Simulation summary

compound; symmetry; functional; remark; heat of formation [eV atom⁻¹]
nickel cobalt selenide (NiCoSe3); Cmc21, no. 36; PET-OMat-S (machine-learned potential); -; -0.2
ordered RbSbTe0.5Se1.5; P1, no. 1; WC; doubtful: it includes the strain energy of another functional's geometry; -0.6
MnAg9Au2 intermetallic; P4/mmm, no. 123; GGA-PBEsol; -; 0.0
Au2SbSe; R-3m; PET-MAD-S 1.6 (machine-learned potential); -; 0.0
ordered Ti2GaSn2.5Ge0.5; Cm, no. 8; PET-OMat-S (machine-learned potential); -; -0.2
ordered W0.5Mo0.5O3; P3m1, no. 156; mBEEF; doubtful: it includes the strain energy of another functional's geometry; -2.2
In4NP2Sb; Pm; optPBE-vdW; doubtful: it includes the strain energy of another functional's geometry; 0.1
platinum vanadium sulfide (PtV2S6); C2/m, no. 12; HSE06+D3(BJ); doubtful: it includes the strain energy of another functional's geometry; -0.8
tantalum cobalt phosphide (Ta4CoP); P4/mcc, no. 124; r2SCAN meta-GGA; -; -0.5
ordered NaAuSe0.5S2.5; C2, no. 5; GGA-PBEsol; -; -0.3
Y4Ir3Au intermetallic; P4/mmm, no. 123; rSCAN; doubtful: it includes the strain energy of another functional's geometry; -0.9
TiRhCuSn intermetallic; F-43m, no. 216; RPA@r2SCAN; -; -0.5